DFT results

Within LAK on r2SCAN geometries, P42/mnm SnO₂ with [W_Sn] = 1.1×10²¹ cm⁻³ (4.17% of Sn sites) (non-SOC calculation, ordered array of neutral impurities, host at its undoped r2SCAN lattice constants) (remark: not checked against measurements; dopant states pin the Fermi level, so the carrier count is an estimate) is found to have a mean energy of the lowest majority-spin W d level in the conduction band (above the valence band edge) of 3.19 eV, a bottom of the lowest majority-spin W d level in the conduction band (above the valence band edge) of 3.14 eV, a top of the lowest majority-spin W d level in the conduction band (above the valence band edge) of 3.23 eV, an occupancy of the lowest majority-spin W d resonance in the conduction band of 29 % and a share on W of the lowest majority-spin W d level in the conduction band of 69 %. Within LAK on r2SCAN geometries, tungsten-doped R3m InGaZnO₄ with a dopant concentration of 1.4×10²¹ cm⁻³ (11.1% of the gallium sites) (non-SOC calculation, crystal with distinct Ga and Zn layers, ordered array of charge-neutral dopants, local symmetry Cs, undoped lattice constants from r2SCAN) (remark: not checked against measurements; another form is close in energy, and other methods may prefer it) is found to have a mean energy of the lowest majority-spin W d level in the conduction band (above the valence band edge) of 2.32 eV, a bottom of the lowest majority-spin W d level in the conduction band (above the valence band edge) of 2.30 eV, a top of the lowest majority-spin W d level in the conduction band (above the valence band edge) of 2.34 eV, an occupancy of the lowest majority-spin W d resonance in the conduction band of 100 % and a share on W of the lowest majority-spin W d level in the conduction band of 71 %. Within TASK on r2SCAN geometries, SnO₂ (space group P42/mnm) with 2.08% of the Sn atoms replaced by W (5.7×10²⁰ cm⁻³) (non-SOC calculation, ordered array of neutral impurities, host at its undoped r2SCAN lattice constants) (remark: not checked against measurements; dopant states pin the Fermi level, so the carrier count is an estimate) is found to have a mean energy of the lowest majority-spin W d level in the conduction band (above the valence band edge) of 3.42 eV, a bottom of the lowest majority-spin W d level in the conduction band (above the valence band edge) of 3.42 eV, a top of the lowest majority-spin W d level in the conduction band (above the valence band edge) of 3.43 eV, an occupancy of the lowest majority-spin W d resonance in the conduction band of 7.0 % and a share on W of the lowest majority-spin W d level in the conduction band of 70 %.